Simulation summary

amorphous InGaZnO4 (cooled at 3 K/ps), O atom (neighbours Ga at 1.87 Å (which has 4 O), Zn at 2.09 Å (4 O), In at 2.15 Å (5 O), In at 2.27 Å (6 O); 2.25 Å from the defect) at an O vacancy (charge +2; the missing O was bonded to 2 In, 1 Ga and 1 Zn; nearest metals In at 2.0 Å, Zn at 2.1 Å, Ga at 2.3 Å, In at 2.8 Å and In at 2.8 Å), 1 eV broadening, energy scale calibrated to ZnO's measured peak by r²SCAN with half a core hole (remark: not checked against measurements; a learned potential made the glass; includes a lasting rearrangement of the glass) => oxygen K-edge photoabsorption cross section at peak 1 of 2 1.01 Mb, O K-edge absorption cross section at the 2nd of 2 peaks 1.12 Mb